Task: estimate the HSE12s result for trigonal Hf6C in P-31m.
Answer: calculated band gap Eg 0.00 eV

Task: estimate the r²SCAN result for tetragonal ZrPt5Ag2 in I4/mmm.
Answer: volume 16.3 Å³ per atom

Q: What does PBE0 give for monoclinic BeZnHg3Te5 in Pm (biaxial ε∥ = -3%, (001) plane)?
A: The calculated direct gap Eg,dir is 1.331 eV.

Q: What does LDA give for trigonal Ti2SnSe6 in P-31m (+3.6% shear deformation between [11-20] and [1-100])?
A: The density of electronic states g(E) within roughly 0.2 eV on either side of the Fermi level is 0.377 states/eV per atom.

Task: estimate the TM result for orthorhombic ZrNb3Pt8 in Immm.
Answer: density of electronic states g(E) within roughly 0.4 eV on either side of the Fermi level 0.418 states/eV per atom

Task: estimate the PET-OMat-S (machine-learned potential) result for orthorhombic Ni2In in Pnma.
Answer: incompressibility 139 GPa

Q: What does PBEsol give for monoclinic Cu3AgGa2Al2Te8 in C2 (biaxial ε∥ = +1.6%, (001) plane)?
A: The total energy per atom referenced to zero strain is 4.138 meV/atom and the mean in-plane normal stress in the tension-positive convention is 1.464 GPa.

Task: estimate the r²SCAN result for rocksalt niobium(III) nitride (at p = 1.5 GPa).
Answer: mean Fermi velocity ⟨vF⟩ 9.039 10⁵ m/s and enthalpy difference with respect to the P63/mmc structure -15.35 meV/atom

Q: What does vdW-DF-C09 give for tetragonal CaScPb6 in P4/mmm (remark: doubtful)?
A: The density of electronic states g(E) within roughly 0.2 eV on either side of the Fermi level is 0.623 states/eV per atom.

Task: estimate the MACE-MPA-0 (machine-learned potential) result for tetragonal ScCrO4 in I41/amd (I41/amd starting geometry).
Answer: volume 12.1 Å³ per atom

Q: What does SevenNet-0 (machine-learned potential) give for monoclinic AuAgCl5 in C2/m (remark: doubtful: it relaxed to a cell whose proportions differ from the given one's by over 8%)?
A: The Voigt–Reuss–Hill shear modulus is 3.11 GPa, the aggregate Young's modulus Y (VRH) is 8.49 GPa, the isotropic Poisson ratio (VRH) is 0.366, the isotropic aggregate VP is 2.015 km s⁻¹, the S-wave velocity of the polycrystalline material is 0.926 km s⁻¹ and the elastic-constant Debye temperature TD is 98.29 K.

Q: What does AM05 give for monoclinic LaAlSiO5 in C2/c (remark: doubtful)?
A: The harmonic mean of the directional hole effective masses is 3.034 m₀.

Q: What does OFR2 give for VMn2 in I4/mmm?
A: The density of electronic states g(E) within roughly 0.2 eV on either side of the Fermi level is 1.098 states/eV per atom and the mean Fermi velocity ⟨vF⟩ is 3.232 10⁵ m/s.

Q: What does GW (G0W0@PBEsol) give for KNbSe2 in P63/mmc?
A: The calculated direct gap Eg,dir is 1.495 eV.

Task: estimate the r²SCAN result for orthorhombic Mg2HgSe2Te in Cmc21.
Answer: conduction-band effective mass 0.18 m₀

Q: What does PBEsol+SOC give for cubic Y3GeN in Pm-3m?
A: The density of electronic states g(E) within roughly 0.2 eV on either side of the Fermi level is 0.554 states/eV per atom.

Task: estimate the LDA result for trigonal LuScH2ClI3 in P3m1 (remark: doubtful: it includes the strain energy of another functional's geometry).
Answer: E_f -1.50 eV per atom

Q: What does PET-OMat-S (machine-learned potential) give for tetragonal Ti3NbRu2 in P4/mmm?
A: The volume is 15.6 Å³ per atom.

Q: What does LDA give for cubic TaNi in Pm-3m (remark: doubtful: the cell is unstable against strain in DFT)?
A: The C11 is 216.6 GPa, the C12 is 260.2 GPa and the C44 is 35.67 GPa.

Task: estimate the r²SCAN-L result for triclinic C16H11IS in P1.
Answer: calculated band gap Eg 1.47 eV

Task: estimate the MACE-MPA-0 (machine-learned potential) result for orthorhombic IrCoNiSi6 in Imm2.
Answer: Voigt–Reuss–Hill shear modulus 45.35 GPa, aggregate Young's modulus Y (VRH) 125.0 GPa, isotropic Poisson ratio (VRH) 0.378, isotropic aggregate VP 6.044 km s⁻¹, S-wave velocity of the polycrystalline material 2.678 km s⁻¹ and elastic-constant Debye temperature TD 373.7 K

Task: estimate the HSE06 result for triclinic gallium orthoniobate (GaNbO4) in P1.
Answer: calculated direct gap Eg,dir 4.149 eV

Q: What does PBEsol give for orthorhombic FeCo2Ni2Pt in Amm2 (ordering with Amm2 symmetry, 71% of pairs unlike)?
A: The magnetic moment per atom is 1.28 μB per atom.

Task: estimate the PBEsol result for tetragonal HfRuIn5 in P4/mmm (remark: without LO-TO splitting).
Answer: top zone-centre optical mode 218 cm-1

Q: What does SevenNet-0 (machine-learned potential) give for orthorhombic K3Na6SbAs2O12 in I222?
A: The volume is 16.4 Å³ per atom.

Q: What does PBEsol give for trigonal CsK5As2 in P3m1 (constrained to the CsK5P2 lattice)?
A: The C44 is 5.51 GPa, the isotropic Poisson ratio (VRH) is 0.318, the isotropic aggregate VP is 3.154 km s⁻¹, the S-wave velocity of the polycrystalline material is 1.631 km s⁻¹ and the elastic-constant Debye temperature TD is 164.8 K.

Q: What does HSE06 give for tetragonal CsSrBi in P4/nmm (at p = 2 GPa)?
A: The strong-absorption onset (α = 10 μm⁻¹) is 2.374 eV, the reflectance R at λ = 589 nm is 26.77 %, the refractive index at a wavelength of 589 nm is 3.141, the extinction coefficient k at 589 nm is 0.091, the refractive index at a wavelength of 193 nm is 1.129 and the extinction coefficient k at 193 nm is 1.098.

Q: What does N12 give for rhombohedral Hg2Zn3S2Te3 in R3m (under uniaxial strain of -1.5% in the [1-100] direction)?
A: The volume is 27.1 Å³ per atom.

Q: What does MACE-MPA-0 (machine-learned potential) give for Nb4Cu in Fmmm (remark: without LO-TO splitting)?
A: The top zone-centre optical mode is 209 cm-1.

Q: What does PET-MAD-S 1.6 (machine-learned potential) give for Sr5PbS6 in P-31m (remark: without LO-TO splitting)?
A: The top zone-centre optical mode is 257 cm-1.

Q: What does r²SCAN give for orthorhombic Ag2CoGeSe4 in Pmn21 (up-up-down-down magnetic structure)?
A: The magnetic moment per atom is 0.00 μB per atom.

Q: What does r²SCAN give for rhombohedral K3Ag3SbAs in R3m (at p = 1.5 GPa)?
A: The median photon energy hν for optical transitions is 3.165 eV.